Formula  Space group  System  Functional  Surface energy [J/m2]
Nb6SnBi  Pm-3  (100) surface  DFT (PBEsol)  2.06